Computed values

(101)-oriented alpha-cristobalite SiO₂ with 4.9 Q3 Si-OH surface sites per nm², band of the Hf-O stretch of OH bonded to Hf (one mode per cell) at the reacting site before the step Hf-O-H* + Hf(NMe2)4 → Hf-O-Hf(NMe2)3* + HNMe2 (earlier: HfCl4 binds at O-H and loses Cl as HCl, then H2O replaces the grafted group's Cl with OH, releasing HCl (three times)), 1.6 nm² supercell / rev-vdW-DF2 / avg. bond length (stretching bonds) 1.925 Å